orthorhombic Hf2Rh5Ir in #55 | r2SCAN | colour CIELAB (L*) 77 | colour CIELAB (a*) 17 | colour CIELAB (b*) 2 | colour CIELAB (C*) 17
tetragonal Pd12In3Sn in #123 | r2SCAN | colour CIELAB (L*) 85 | colour CIELAB (a*) 1 | colour CIELAB (b*) 4 | colour CIELAB (C*) 4
monoclinic Sn3AsSCl in #11 | r2SCAN+rVV10 | colour CIELAB (L*) 76 | colour CIELAB (a*) -1 | colour CIELAB (b*) 1 | colour CIELAB (C*) 1
orthorhombic Y3In3Al2 in #63 | r2SCAN | colour CIELAB (L*) 77 | colour CIELAB (a*) 1 | colour CIELAB (b*) 2 | colour CIELAB (C*) 2
Hf3ZrSi2 in Fmm2 | r2SCAN | colour CIELAB (L*) 75 | colour CIELAB (a*) 1 | colour CIELAB (b*) 2 | colour CIELAB (C*) 2
orthorhombic Pt6Zn5Ga in #71 | r2SCAN | colour CIELAB (L*) 79 | colour CIELAB (a*) 1 | colour CIELAB (b*) 5 | colour CIELAB (C*) 5
trigonal Nb10Ga6N in #162 | r2SCAN | colour CIELAB (L*) 79 | colour CIELAB (a*) 0.00 | colour CIELAB (b*) 4 | colour CIELAB (C*) 4
tetragonal Ta2Co2In in #127 | r2SCAN | colour CIELAB (L*) 79 | colour CIELAB (a*) 0.00 | colour CIELAB (b*) 0.00 | colour CIELAB (C*) 1
tetragonal BaRhGe in #129 | r2SCAN+rVV10 | colour CIELAB (L*) 67 | colour CIELAB (a*) 11 | colour CIELAB (b*) 0.00 | colour CIELAB (C*) 11
fcc rhodium monohydride | r2SCAN | colour CIELAB (L*) 85 | colour CIELAB (a*) -3 | colour CIELAB (b*) 15 | colour CIELAB (C*) 15
tetragonal RuBi4 in #125 | r2SCAN+rVV10 | colour CIELAB (L*) 80 | colour CIELAB (a*) 1 | colour CIELAB (b*) -4 | colour CIELAB (C*) 4
tetragonal CaMg2Sn2 in #129 | r2SCAN | colour CIELAB (L*) 77 | colour CIELAB (a*) -2 | colour CIELAB (b*) -9 | colour CIELAB (C*) 9
YRhBC in P4/nmm | r2SCAN | colour CIELAB (L*) 73 | colour CIELAB (a*) 1 | colour CIELAB (b*) -1 | colour CIELAB (C*) 2
monoclinic diindium tritelluride in #12 | r2SCAN+rVV10 | colour CIELAB (L*) 71 | colour CIELAB (a*) -2 | colour CIELAB (b*) -4 | colour CIELAB (C*) 4
monoclinic Mg4Pd2Ga5 in #10 | r2SCAN | colour CIELAB (L*) 90 | colour CIELAB (a*) 1 | colour CIELAB (b*) 0.00 | colour CIELAB (C*) 1
Sr2Ag4AlSn3 in P-4m2 | r2SCAN | colour CIELAB (L*) 77 | colour CIELAB (a*) 10 | colour CIELAB (b*) 12 | colour CIELAB (C*) 15